antipolar orthorhombic (Pbca) ZrO2 with N on 1.56% of the anion sites and Cl on 1.56% of the anion sites, no applied stress or strain, modeled with a Zr<sub>32</sub>O<sub>62</sub>NCl cell
functional: PBEsol
remark: not checked against measurements
calculated band gap (counting any defect levels): 3.49 eV

In-Zn-O in the amorphous phase (In:Zn at. ratio 1:2), O atom (neighbours Zn at 1.93 Å (which has 3 O), Zn at 1.96 Å (4 O), Zn at 1.98 Å (4 O), In at 2.25 Å (6 O); 2.52 Å from the defect) at interstitial H (charge -1; as H on metal; nearest metals Zn at 1.9 Å, In at 1.9 Å, Zn at 1.9 Å, Zn at 3.2 Å and Zn at 3.2 Å)
functional: r2SCAN
remark: such values missed their lab check; a learned potential made the glass; usually not the lowest form at this charge; includes a lasting rearrangement of the glass
¹⁷O quadrupolar coupling constant C_Q: -1.51 MHz
asymmetry parameter of the nuclear quadrupole interaction: 0.29

anatase TiO2 (I41/amd), Mg on Ti's site next to N on O's site, charge 0, C1 symmetry, local vibrational mode: the only one, mainly a stretch of O-N
functional: r2SCAN
remark: its lab check passed, but had no case like this
isotopic shift in harmonic frequency on replacing the defect's ¹⁴N with ¹⁵N: -17.0 cm⁻¹
Δω<sub>harm</sub> (¹⁶O → ¹⁸O at an O site 1.37 Å from the defect N): -29.2 cm⁻¹

amorphous Ga2O3, O atom (bonded to 3 Ga; 3.46 Å from the defect) at an O vacancy (charge +2; the missing O was bonded to 3 Ga; nearest metals Ga at 2.3 Å, Ga at 2.3 Å, Ga at 2.5 Å, Ga at 3.1 Å and Ga at 3.1 Å)
functional: r2SCAN
remark: not checked against measurements; a learned potential made the glass; without the cell's charged background, about 0.2 eV higher per unit of positive charge; with the core hole its sign may differ
O 1s binding energy shift in the initial-state approximation, relative to the O mean in the pristine film: 0.88 eV
O 1s BE shift (initial state only, same atom, defective minus pristine): 0.20 eV

m-ZrO<sub>2</sub>, C<sub>O</sub>–Cl<sub>O</sub> pair, charge-state-specific ground-state geometry
functional: HSE06
remark: the supercell may bias an open shell's anisotropy; unreliable, as a carrier is only weakly bound; not checked against measurements
lowest principal elastic dipole moment at charge -2 and E<sub>F</sub> = E<sub>v</sub> (positive sign: defect expands the lattice): 4.5 eV
second-largest principal value of the elastic dipole tensor P<sub>ij</sub> at q = -2 with the Fermi level at the valence band edge (positive sign for expansion): 17.5 eV
elastic dipole tensor, max. principal value (q = -2, E<sub>F</sub> at VBM, > 0 for expansion): 28.6 eV

the gas-phase ligand exchange NbH3Cp2 + Al(CH3)3 → NbH3(CH3)Cp + Al(CH3)2Cp
functional: PW6B95-D3(BJ)//ωB97X-D3(BJ)
remark: not checked against measurements; one step's saddle wasn't found in DFT
enthalpy of the singlet transition state for step 1 of 2 relative to the separated reactants at 298 K: 135.4 kJ/mol

bare bixbyite In2O3(111), F atom (bonded to 2 In of the surface) of reacted SiF4 (split into F3Si (on O) and F (on In)), coverage 0.56 per nm²
functional: PBEsol ΔSCF on r2SCAN+rVV10 geometries
remark: its lab check passed, but had no case like this; other products may be lower
F 1s binding energy (referenced to the vacuum level of the adsorbate-free surface, calibrated to one measured line): 688.64 eV

bare (0001) β-Si<sub>3</sub>N<sub>4</sub>, surface Si atom (bonded to 3 N and H; 0.3 Å below the adsorbate-free surface's top heavy atom) beside intact adsorbed Si2H6, adsorption density 0.67 nm⁻²
functional: r2SCAN ΔSCF on r2SCAN+rVV10 geometries
remark: its lab check passed, but had no case like this; the surface is metastable, as it has a lower form; at best metastable, as a reacted form is lower
Si 2p3/2 binding energy (referenced to the vacuum level of the adsorbate-free surface, calibrated to one measured line): 106.95 eV
XPS chemical shift of Si 2p3/2 from the substrate component: 0.14 eV
initial-state term of ΔE<sub>B</sub>(Si 2p3/2) relative to the substrate line: 0.24 eV
core-hole screening contribution to the Si 2p3/2 BE shift relative to the substrate signal: -0.10 eV